DFT results

Within optB88-vdW, Ta2RhCo in Pmmm, no. 47 is found to have an electronic DOS in a window of about ±0.4 eV centered on the Fermi energy of 0.954 states/eV per atom.
CaSn2P2 in R-3m, no. 166 was studied in r2SCAN+rVV10, where its reflectance at 589 nm equals 42.97 %, its imaginary part of the refractive index at 589 nm equals 1.456, its n(193 nm) equals 0.650 and its imaginary part of the refractive index at 193 nm equals 2.143.
A gallium dopant on a nickel site (GaNi) in nickel monosilicide in Pmmn, no. 59 (site fraction 1/16) was studied in DFT (r2SCAN), where its lattice parameter c equals 4.684 angstrom, its average distance from the dopant site to its 6 nearest neighbors equals 2.521 angstrom and its relative change in volume per atom equals 2.272 %.
Within DFT (r2SCAN), a selenium dopant on a phosphorus site (SeP) in MgHgSn2P4 in I-4, no. 82 (site fraction 1/16) is found to have an a-axis length of 5.932 angstrom, a lattice parameter c of 11.65 angstrom, an average distance from the dopant site to its 4 nearest neighbors of 2.727 angstrom and a relative change in volume per atom of 1.610 %.
The (001) surface of TaPt2 in Pnma (12.8 Å film) was studied in DFT (r2SCAN), where its E_surf equals 2.19 J/m².
Within hybrid DFT (HSE06), the (100) face of BaAu3Ge in I4mm, no. 107 (7.1 Å thin film) is found to have an electronic DOS in a window of about ±0.2 eV centered on the Fermi energy of 0.355 states/eV per atom.
Within RS-DDH+SOC, a ruthenium dopant on a zirconium site (RuZr) in cubic trizirconium tetranitride (site fraction 1/12) is found to have a calculated energy separation between the highest filled and lowest empty states of 0.632 eV.
InAl5N3As3 in Cm, no. 8 was studied in DFT (LDA) (remark: doubtful: it includes the strain energy of another functional's geometry), where its formation energy equals -0.68 eV atom⁻¹.
Within hybrid DFT (HSE06), RbAg3Se2 in P-3m1, no. 164 is found to have an a-axis length of 5.984 angstrom, a lattice parameter c of 6.503 angstrom, a ρ of 4.669 g/cc, a mean NN distance of 2.711 angstrom and an average nearest-neighbor distance around Ag (CN = 2) of 2.505 angstrom.
Neutral interstitial copper (Cu_i) in BeZnSe2 in Cm, no. 8 (32 atoms per supercell, pure elements as reference) was studied in DFT-PBEsol, where its E_form equals 3.01 eV.
Within DFT-PBEsol, GeSi8C in R3m, no. 160 is found to have an a-axis length of 3.713 angstrom, a lattice parameter c of 45.93 angstrom, a ρ of 2.810 g/cc, a mean NN distance of 2.221 angstrom and a min. internuclear distance of 1.908 angstrom.
Within HSE12+SOC, the (010) face of Ag3AuS2 in Ibam, no. 72 (6.3 Å thin film) is found to have a calculated lowest direct bandgap of 3.437 eV.
Within DFT (r2SCAN), a neutral aluminum vacancy defect (VAl) in Ti2MnFeRh2Al2 in P-4m2, no. 115 (32 atoms per supercell, pure elements as reference) (remark: doubtful) is found to have an E_form of 3.07 eV.
A neutral S-on-Sn antisite in a sheet of NbSn2S6 (27-atom cell) was studied in hybrid DFT (HSE06) (remark: doubtful), where its workfunction equals 5.67 eV.
Within DFT (r2SCAN), neutral interstitial argon (Ar_i) in HfPt4In in P21/m, no. 11 (24 atoms per supercell, pure elements as reference) is found to have an E_form of 5.88 eV.
The (001) face of InGa2AlO6 in C2/c, no. 15 (10.4 Å thin film) was studied in hybrid DFT (HSE06), where its electron affinity equals 4.45 eV.
Within r2SCAN+rVV10, TiCoP in Pnma is found to have an electronic DOS in a window of about ±0.4 eV centered on the Fermi energy of 0.414 states/eV per atom.
A neutral tin antisite on the tellurium site (SnTe) (site 3 of 3) in Sn4GeTe5 in C2/m, no. 12 (30 atoms per supercell, pure elements as reference) was studied in hybrid DFT (HSE06) (remark: doubtful: it includes the strain energy of another functional's geometry), where its E_form equals 1.41 eV.
A hafnium dopant on an yttrium site (HfY) in YZr4Ru5 in P4/mmm, no. 123 (site fraction 1/4) was studied in DFT (r2SCAN), where its a-axis length equals 3.275 angstrom, its lattice parameter c equals 16.44 angstrom, its average distance from the dopant site to its 14 nearest neighbors equals 3.055 angstrom and its relative change in volume per atom equals -0.932 %.
Within DFT-PBEsol, the (100) surface of CoAg3Cu2 in C2/m (16.4 Å film) is found to have an electronic DOS in a window of about ±0.2 eV centered on the Fermi energy of 0.810 states/eV per atom, a DOS spin polarization near E_F of -61.51 % and a largest local spin magnetic moment μ_spin of 1.579 μ_B.
Within r2SCAN+D3(BJ), Re2STe3 in P-1, no. 2 is found to have a calculated widest band gap in the vicinity of the Fermi level of 0.519 eV and a calculated energy separation between the highest filled and lowest empty states of 0.519 eV.
Within hybrid DFT (HSE06), NaCl-type praseodymium(II) oxide is found to have a largest local spin magnetic moment μ_spin of 2.253 μ_B.
An indium dopant on a tin site (InSn) (site 2 of 2) in PbSn2HgTe4 in P2/m, no. 10 (12.5% In doping) was studied in DFT (r2SCAN), where its electronic DOS in a window of about ±0.4 eV centered on the Fermi energy equals 0.336 states/eV per atom.
Within HSE12s, Ba2Pt3PdGe4 in P-4m2, no. 115 is found to have an electronic DOS in a window of about ±0.4 eV centered on the Fermi energy of 0.447 states/eV per atom.